Computed values

At the RPBE level, V_O defect in the interface region of a-Al2O3 on a-SiO2 (0.9 Å into the amorphous SiO2 from interface 1, total charge 0, reaction: Si-Si + a free H atom → Si• + H-Si, or a bridge of H) (remark: one path at one site in one model; not checked against measurements) shows a TS energy vs. the neutral site alone plus a free H atom of 0.20 eV and a final-state energy referenced to the neutral site and a free hydrogen atom of -0.22 eV.

At the HSE06 level, a vacant O site near the interface of SiO2 on both polar faces of GaN (3.0 Å into the amorphous SiO2 from interface 1, the Ga face, (0001), of GaN against SiO2, total charge 0, reaction: among the atoms of Si-Si + a free H atom, a step that breaks Ga-O and forms Si-H) (remark: one path at one site in one model; a more direct path may be much lower; a doubtful saddle; no saddle lies above both ends; not checked against measurements) shows a TS energy vs. the neutral site alone plus a free H atom of -0.98 eV.